Relaxed structures from a DFT study of Ge on B's site at the As core of the 90° Shockley partial in BAs (F-43m)

They can include metastable forms and reference structures, such as a clean host or a free molecule. Learned potentials proposed many of the starting structures, and made any amorphous part.

The defect in the dipole's cell (As288B287Ge, charge +1), relaxed in r2SCAN:
576
Lattice="16.5858 -16.6472 0.0114 18.557 16.6472 -0.0169 0 0 13.5337" pbc="T T T"
As 17.33 -14.205 0.025
B 19.244 -13.494 0.025
As 13.271 -11.46 0.013
As 19.15 -11.42 0.016
B 15.226 -10.748 0.016
B 21.069 -10.7 0.01
As 9.275 -8.684 0.013
As 15.195 -8.662 0.012
As 21.041 -8.644 0.008
B 17.154 -7.97 0.012
As 17.176 -5.89 0.012
As 22.993 -5.908 0.002
B 24.94 -5.255 0.013
B 7.261 -5.17 0.009
B 13.26 -5.181 0.008
B 19.139 -5.201 0.01
As 30.678 -3.258 -0.001
As 24.984 -3.202 0.028
As 7.196 -3.076 0.002
As 13.34 -3.091 0.009
As 19.22 -3.126 0.013
B 3.228 -2.427 0.025
B 15.351 -2.42 0.011
B 21.184 -2.437 0.011
As 21.332 -0.356 0.023
As 15.566 -0.342 0.023
B 17.546 0.349 0.01
B 23.295 0.33 0.017
B 1.014 0.354 0.042
As 29.968 2.327 0.002
As 17.782 2.423 0.011
As 23.672 2.399 0.008
As 6.49 2.49 0.006
As 12.063 2.55 0.021
B 19.766 3.121 0.012
B 31.917 3.105 0.001
B 13.998 3.171 0.008
As 14.078 5.223 0.005
As 19.881 5.198 0.008
As 25.803 5.182 0.035
B 27.819 5.835 0.005
B 16.021 5.896 0.004
B 21.86 5.886 0.012
As 16.059 7.957 0.003
As 21.902 7.971 0.006
B 12.197 8.629 0.005
B 17.999 8.656 0.002
B 23.87 8.665 0.009
As 12.195 10.668 0.015
As 17.986 10.729 0
As 23.861 10.76 0.002
B 14.125 11.348 0
B 19.923 11.432 0.001
As 19.85 13.51 0.002
B 15.968 14.166 -0.005
B 26.938 -2.619 0.086
As 3.005 -0.334 0.07
B 6.746 0.394 0.078
B 25.734 3.092 0.056
B 11.603 0.565 0.295
As 27.247 -0.64 0.439
B 9.949 0.561 0.992
As 9.322 2.54 1.526
B 10.281 -5.129 1.649
As 10.307 -3.008 1.59
As 29.567 -0.562 1.579
B 7.364 5.969 1.642
As 14.4 -14.224 1.707
B 16.33 -13.505 1.712
As 16.229 -11.431 1.707
As 22.038 -11.393 1.692
B 12.245 -10.795 1.703
B 18.167 -10.733 1.706
As 12.23 -8.679 1.697
As 18.133 -8.658 1.702
As 23.932 -8.645 1.676
B 8.286 -7.964 1.708
B 14.205 -7.976 1.705
B 20.076 -7.962 1.7
B 25.878 -8.003 1.69
As 25.881 -5.972 1.698
As 14.226 -5.879 1.706
As 20.094 -5.895 1.7
As 8.292 -5.839 1.695
B 27.822 -5.339 1.742
B 16.207 -5.199 1.706
B 22.044 -5.216 1.695
As 4.252 -3.098 1.718
As 16.29 -3.116 1.711
As 22.11 -3.149 1.698
B 29.73 -2.596 1.692
B 24.061 -2.489 1.709
B 6.209 -2.364 1.729
B 12.384 -2.358 1.684
B 18.275 -2.428 1.707
As 24.195 -0.404 1.687
As 18.443 -0.349 1.716
B 20.415 0.349 1.709
B 33.256 0.339 1.69
B 14.688 0.359 1.729
As 26.711 2.303 1.742
As 14.895 2.436 1.702
As 20.709 2.42 1.708
As 3.641 2.457 1.709
B 28.858 2.957 1.692
B 16.854 3.121 1.704
B 22.737 3.1 1.716
B 5.521 3.196 1.688
B 11.176 3.3 1.682
As 28.816 5.103 1.689
As 16.963 5.195 1.698
As 22.836 5.188 1.708
As 11.203 5.306 1.688
B 13.143 5.926 1.693
B 18.922 5.892 1.699
B 24.833 5.869 1.728
As 13.164 7.963 1.697
As 18.967 7.969 1.696
As 24.866 7.976 1.708
B 15.098 8.642 1.697
B 20.924 8.667 1.697
As 15.087 10.695 1.697
As 20.915 10.751 1.695
B 17.007 11.411 1.692
B 22.869 11.461 1.696
As 16.938 13.482 1.688
B 18.847 14.198 1.693
As 18.637 16.291 1.7
As 27.823 -3.316 1.776
As 12.726 -0.284 1.768
B 3.976 0.378 1.772
As 6.039 -0.264 1.867
B 26.166 0.254 1.905
As 9.847 -0.237 3.025
B 8.351 3.276 3.249
B 9.405 -2.302 3.291
B 30.295 0.299 3.332
As 8.328 5.3 3.313
As 17.328 -14.204 3.405
B 19.242 -13.491 3.407
As 13.275 -11.455 3.395
As 19.147 -11.423 3.398
B 15.23 -10.748 3.397
B 21.069 -10.719 3.391
As 9.276 -8.687 3.394
As 15.198 -8.663 3.395
As 21.035 -8.661 3.389
B 11.246 -7.96 3.385
B 17.156 -7.972 3.394
B 22.969 -7.979 3.375
As 17.178 -5.893 3.394
As 22.974 -5.938 3.384
As 11.257 -5.839 3.368
B 24.917 -5.315 3.384
B 13.25 -5.166 3.398
B 19.139 -5.203 3.392
B 7.312 -5.11 3.397
As 24.93 -3.294 3.389
As 30.659 -3.22 3.405
As 13.308 -3.067 3.408
As 19.22 -3.129 3.393
As 7.304 -2.973 3.392
B 3.21 -2.429 3.401
B 15.334 -2.413 3.408
B 21.182 -2.444 3.39
As 21.335 -0.366 3.386
As 32.318 -0.388 3.354
As 2.981 -0.336 3.417
As 15.539 -0.336 3.449
B 17.535 0.35 3.426
B 23.293 0.301 3.367
B 1.007 0.357 3.398
B 11.786 0.391 3.444
As 17.782 2.424 3.4
As 23.697 2.366 3.415
As 29.967 2.37 3.371
As 12.024 2.48 3.371
As 6.468 2.557 3.395
B 13.972 3.134 3.39
B 19.768 3.122 3.398
B 31.924 3.111 3.375
As 25.831 5.132 3.422
As 14.064 5.201 3.385
As 19.884 5.201 3.392
B 27.831 5.831 3.39
B 16.012 5.882 3.388
B 21.865 5.892 3.394
B 10.251 5.965 3.373
As 16.053 7.947 3.386
As 10.253 7.991 3.382
As 21.91 7.982 3.389
B 12.202 8.623 3.393
B 17.993 8.652 3.386
B 23.885 8.688 3.392
As 12.201 10.654 3.407
As 17.982 10.726 3.383
As 23.888 10.795 3.385
B 14.116 11.37 3.391
B 19.917 11.429 3.384
As 19.841 13.506 3.382
B 15.958 14.173 3.377
B 26.835 -2.604 3.47
B 25.8 3.008 3.452
As 26.511 -0.595 3.747
B 6.927 0.563 3.69
B 8.57 0.555 4.399
As 9.19 2.523 4.927
As 10.294 -3.008 5.039
As 24.233 -0.557 4.95
As 29.501 -0.418 5.048
B 7.369 5.956 5.03
As 14.389 -14.223 5.092
B 16.324 -13.51 5.096
As 16.226 -11.434 5.092
As 22.034 -11.386 5.091
B 12.275 -10.757 5.087
B 18.164 -10.737 5.091
As 12.248 -8.659 5.078
As 18.129 -8.663 5.087
As 23.934 -8.65 5.063
B 8.287 -7.971 5.088
B 14.216 -7.965 5.085
B 20.071 -7.971 5.082
B 25.874 -7.989 5.081
As 25.876 -5.957 5.088
As 14.236 -5.875 5.084
As 20.086 -5.908 5.083
As 8.292 -5.847 5.084
B 27.818 -5.319 5.101
B 16.216 -5.197 5.087
B 22.031 -5.238 5.077
B 10.275 -5.13 5.065
As 27.806 -3.288 5.122
As 22.084 -3.186 5.08
As 4.231 -3.113 5.085
As 16.304 -3.118 5.089
B 24.026 -2.576 5.072
B 29.672 -2.516 5.076
B 6.169 -2.367 5.081
B 12.336 -2.353 5.12
B 18.29 -2.427 5.088
As 18.485 -0.351 5.099
B 20.461 0.347 5.085
B 33.239 0.34 5.063
B 3.856 0.375 5.122
As 26.976 2.345 5.129
As 14.877 2.436 5.092
As 20.719 2.42 5.086
As 3.635 2.464 5.09
B 16.846 3.117 5.087
B 22.736 3.1 5.086
B 28.95 3.076 5.087
B 5.523 3.215 5.09
B 11.126 3.174 5.059
As 11.175 5.235 5.061
As 16.96 5.193 5.081
As 22.84 5.186 5.083
As 28.872 5.166 5.078
B 13.123 5.888 5.075
B 18.92 5.889 5.081
B 24.838 5.863 5.09
As 13.154 7.935 5.077
As 18.966 7.967 5.078
As 24.868 7.971 5.08
B 15.092 8.628 5.075
B 20.921 8.664 5.078
As 15.085 10.686 5.073
As 20.911 10.746 5.074
B 17.004 11.412 5.073
B 22.861 11.453 5.073
As 16.938 13.487 5.071
B 18.852 14.2 5.073
As 18.645 16.293 5.069
As 5.804 -0.283 5.171
As 12.492 -0.262 5.244
B 27.539 0.301 5.219
B 14.565 0.365 5.151
As 8.676 -0.265 6.404
B 9.144 -2.331 6.665
As 21.425 -0.371 6.741
B 23.468 0.307 6.733
B 30.399 0.285 6.74
As 23.739 2.377 6.746
B 8.347 3.256 6.66
As 8.319 5.285 6.716
As 17.327 -14.204 6.792
B 19.242 -13.495 6.792
As 13.278 -11.451 6.783
As 19.148 -11.421 6.784
B 15.231 -10.744 6.785
B 21.067 -10.702 6.778
As 9.28 -8.684 6.781
As 15.199 -8.658 6.78
As 21.038 -8.647 6.775
B 11.252 -7.969 6.768
B 17.157 -7.968 6.78
B 22.975 -7.963 6.759
As 11.271 -5.858 6.75
As 17.18 -5.888 6.781
As 22.988 -5.915 6.769
B 24.932 -5.264 6.78
B 7.262 -5.169 6.774
B 13.262 -5.18 6.776
B 19.144 -5.201 6.778
As 24.969 -3.218 6.785
As 30.657 -3.225 6.755
As 7.197 -3.075 6.769
As 13.342 -3.09 6.777
As 19.229 -3.125 6.781
B 26.908 -2.603 6.82
B 3.228 -2.425 6.79
B 15.354 -2.419 6.78
B 21.201 -2.443 6.774
As 32.356 -0.381 6.762
As 3.002 -0.333 6.831
As 15.57 -0.342 6.793
B 17.553 0.348 6.779
B 1.009 0.355 6.8
B 6.747 0.395 6.844
As 17.785 2.423 6.777
As 29.986 2.357 6.781
As 6.489 2.49 6.773
As 12.061 2.55 6.789
B 25.814 3.022 6.775
B 19.769 3.12 6.773
B 31.929 3.115 6.778
B 13.996 3.171 6.776
As 25.838 5.141 6.766
As 14.077 5.222 6.773
As 19.882 5.198 6.772
B 27.835 5.837 6.768
B 10.248 5.946 6.75
B 16.019 5.896 6.77
B 21.862 5.885 6.77
As 10.251 7.98 6.756
As 16.058 7.956 6.768
As 21.903 7.971 6.769
B 12.2 8.618 6.764
B 17.998 8.658 6.768
B 23.87 8.67 6.767
As 12.198 10.65 6.769
As 17.986 10.731 6.765
As 23.861 10.763 6.764
B 14.116 11.366 6.753
B 19.923 11.434 6.767
As 19.85 13.512 6.767
B 15.957 14.174 6.756
As 27.164 -0.59 6.988
B 11.601 0.565 7.063
B 9.948 0.561 7.761
As 9.321 2.54 8.294
As 23.932 -8.643 8.445
B 10.281 -5.128 8.416
As 10.307 -3.008 8.357
As 29.521 -0.558 8.399
B 20.48 0.347 8.446
B 22.754 3.093 8.449
B 7.363 5.97 8.411
As 16.936 13.483 8.45
As 14.403 -14.225 8.48
B 16.331 -13.504 8.483
As 16.23 -11.43 8.476
As 22.038 -11.392 8.46
B 12.248 -10.794 8.474
B 18.169 -10.731 8.474
As 12.232 -8.678 8.465
As 18.136 -8.656 8.471
B 8.288 -7.963 8.47
B 14.207 -7.975 8.473
B 20.079 -7.958 8.468
B 25.873 -7.996 8.462
As 25.878 -5.963 8.469
As 14.229 -5.877 8.473
As 20.101 -5.89 8.469
As 8.293 -5.838 8.461
B 27.826 -5.36 8.477
B 16.211 -5.197 8.473
B 22.052 -5.207 8.464
As 27.836 -3.352 8.487
As 4.251 -3.098 8.483
As 16.297 -3.113 8.478
As 22.13 -3.138 8.469
B 29.724 -2.595 8.457
B 24.085 -2.476 8.475
B 6.209 -2.364 8.495
B 12.384 -2.358 8.451
B 18.287 -2.427 8.473
As 18.48 -0.351 8.467
As 24.28 -0.402 8.472
As 12.726 -0.284 8.534
B 26.221 0.267 8.523
B 33.264 0.338 8.453
B 3.974 0.378 8.536
B 14.688 0.359 8.495
As 26.722 2.313 8.499
As 14.895 2.437 8.469
As 20.729 2.419 8.456
As 3.64 2.458 8.476
B 28.862 2.953 8.472
B 16.855 3.122 8.468
B 5.52 3.197 8.456
B 11.175 3.3 8.45
As 28.822 5.102 8.462
As 16.963 5.196 8.463
As 22.843 5.184 8.454
As 11.202 5.306 8.457
B 13.143 5.926 8.461
B 18.923 5.892 8.462
B 24.837 5.872 8.452
As 13.163 7.963 8.462
As 18.967 7.969 8.46
As 24.868 7.977 8.453
B 15.098 8.643 8.455
B 20.924 8.667 8.46
As 15.086 10.696 8.451
As 20.915 10.751 8.46
B 17.006 11.413 8.454
B 22.869 11.461 8.46
B 18.847 14.199 8.454
As 18.639 16.293 8.458
As 6.037 -0.264 8.633
As 9.846 -0.237 9.792
As 27.279 -0.621 10.034
B 8.35 3.277 10.016
B 22.977 -7.961 10.144
As 11.256 -5.838 10.135
B 9.404 -2.302 10.057
As 21.365 -0.354 10.149
As 32.355 -0.387 10.134
B 30.382 0.249 10.128
B 23.335 0.332 10.136
As 12.025 2.48 10.138
As 8.328 5.301 10.081
B 27.822 5.834 10.149
B 21.868 5.889 10.149
B 10.251 5.967 10.141
As 16.052 7.95 10.149
As 10.253 7.995 10.149
As 21.911 7.98 10.149
B 23.886 8.683 10.15
As 17.981 10.725 10.148
As 23.888 10.792 10.148
B 14.125 11.357 10.146
B 19.917 11.429 10.149
As 19.839 13.506 10.147
B 15.967 14.17 10.141
As 17.331 -14.203 10.174
B 19.244 -13.489 10.175
As 13.271 -11.465 10.164
As 19.15 -11.419 10.166
B 15.227 -10.751 10.166
B 21.073 -10.713 10.159
As 9.275 -8.685 10.161
As 15.198 -8.665 10.163
As 21.043 -8.651 10.157
B 11.244 -7.96 10.151
B 17.157 -7.97 10.162
As 17.182 -5.891 10.162
As 22.992 -5.912 10.154
B 24.934 -5.258 10.161
B 13.25 -5.165 10.165
B 19.145 -5.198 10.16
B 7.311 -5.111 10.163
As 24.987 -3.209 10.163
As 30.676 -3.245 10.155
As 13.309 -3.067 10.174
As 19.232 -3.123 10.162
As 7.302 -2.973 10.158
B 26.924 -2.619 10.169
B 3.21 -2.43 10.167
B 15.337 -2.412 10.173
B 21.2 -2.434 10.158
As 2.982 -0.337 10.182
As 15.548 -0.336 10.208
B 17.552 0.35 10.178
B 1.009 0.356 10.162
B 11.786 0.391 10.21
As 29.961 2.32 10.151
As 17.788 2.425 10.159
As 23.683 2.401 10.167
As 6.467 2.558 10.162
B 13.973 3.136 10.157
B 19.775 3.119 10.152
B 25.738 3.098 10.159
B 31.913 3.099 10.151
As 14.064 5.204 10.152
As 19.887 5.199 10.152
As 25.807 5.184 10.152
B 16.013 5.884 10.153
B 12.202 8.629 10.158
B 17.994 8.652 10.151
As 12.201 10.66 10.166
B 6.925 0.563 10.457
B 8.569 0.554 11.166
As 9.19 2.522 11.694
As 12.238 -8.67 11.844
As 23.938 -8.644 11.83
B 20.075 -7.963 11.85
B 25.876 -7.979 11.847
As 14.232 -5.879 11.85
B 22.042 -5.218 11.847
B 10.274 -5.13 11.832
As 10.294 -3.008 11.806
B 29.75 -2.573 11.847
B 6.168 -2.367 11.848
As 29.561 -0.536 11.822
B 33.274 0.334 11.833
B 20.452 0.351 11.849
B 28.906 3.011 11.848
B 16.851 3.117 11.85
B 11.127 3.174 11.825
As 28.843 5.138 11.843
As 11.176 5.235 11.827
As 16.962 5.194 11.846
As 22.83 5.197 11.849
B 13.123 5.893 11.844
B 18.923 5.887 11.845
B 7.371 5.96 11.796
As 13.152 7.944 11.846
As 18.966 7.965 11.843
As 24.863 7.978 11.847
B 15.093 8.627 11.842
B 20.923 8.66 11.844
As 15.087 10.681 11.839
As 20.911 10.744 11.84
B 17.006 11.408 11.841
B 22.862 11.448 11.84
As 16.941 13.482 11.836
B 18.855 14.198 11.842
As 18.663 16.294 11.843
As 14.394 -14.231 11.859
B 16.326 -13.51 11.864
As 16.227 -11.434 11.859
As 22.036 -11.383 11.857
B 12.259 -10.776 11.853
B 18.166 -10.734 11.858
As 18.132 -8.659 11.854
B 8.284 -7.969 11.854
B 14.21 -7.972 11.852
As 20.094 -5.897 11.851
As 25.883 -5.944 11.854
As 8.291 -5.846 11.851
B 27.823 -5.309 11.87
B 16.214 -5.199 11.852
As 27.844 -3.278 11.882
As 22.108 -3.159 11.854
As 4.231 -3.116 11.852
As 16.303 -3.119 11.854
B 24.061 -2.512 11.86
B 12.337 -2.353 11.886
B 18.289 -2.427 11.852
As 24.094 -0.457 11.862
As 5.803 -0.284 11.938
As 18.481 -0.349 11.858
B 3.854 0.374 11.89
B 14.57 0.366 11.913
As 14.88 2.436 11.857
As 20.709 2.424 11.851
As 3.636 2.464 11.857
As 26.787 2.549 11.878
B 22.717 3.116 11.851
B 5.524 3.217 11.857
B 24.826 5.877 11.855
As 12.494 -0.262 12.008
Ge 26.362 0.24 11.976
As 8.676 -0.266 13.17
B 9.144 -2.331 13.432
B 8.347 3.256 13.426
B 11.248 -7.971 13.534
B 22.978 -7.958 13.525
As 11.269 -5.86 13.516
As 32.381 -0.389 13.521
B 30.427 0.262 13.482
As 8.32 5.286 13.482
B 10.249 5.946 13.515
As 10.253 7.98 13.52
